Computed values

wurtzite gallium mononitride in P6₃mc, Li_Ga defect, charge state 0, Cs symmetry, close to C3v by r2SCAN → average Li–N bond length over 2 bonds to the defect Li 1.968 angstrom, total magnetic moment (spin contribution) 2 μ_B